Calculated properties

We ran GGA-PBEsol on triclinic MgCdZn4S2Se4 [P1, No. 1] and found that its mean electronic relative permittivity is 6.569 and its long-wavelength refractive index (mean over directions) is 2.563.
We ran PET-OMat-S (machine-learned potential) on trigonal TlCrOsO6 [P312, No. 149] and found that its elastic constant C44 is 14.58 GPa, its Poisson's ratio (Hill average) is 0.238, its longitudinal speed of sound in a polycrystal is 3.143 km/s, its transverse speed of sound in a polycrystal is 1.843 km/s and its elastic Debye temperature is 246.8 K.